DFT-HSE06 run on Fe₂YBaO₅(103) surface (P4/mmm), terminated by 0.5 O (out of YO) over O, Ba and Fe, from the bulk band edges finished: electron affinity = 1.84 eV
RPA+ on r²SCAN's orbitals run on Si, Bi–vacancy pair moving on the Si sublattice, -1 charge state, unpaired electrons: 2 (remark: If the spin changes on the way, to 0 unpaired electrons, the barrier in r2SCAN could be as low as 1.65 eV; If the spin changes on the way, to 0 unpaired electrons, the barrier in HSE06 could be as low as 1.52 eV; The program warned of lost_moment; this method missed its lab check) finished: migration barrier (in all three dimensions) = 1.81 eV
r²SCAN+rVV10 run on Ga₂MgSe₂S₂ (R3̄m) finished: layer strain when freed = 0.0 %, layer spacing in the crystal = 12.53 Å, shortest contact between layers = 3.97 Å
r²SCAN with HSE06 band edges run on rock-salt CaS (Fm3̄m), native S interstitial finished: unpaired electrons (charge +1) = 1, unpaired electrons (charge 0) = 0.00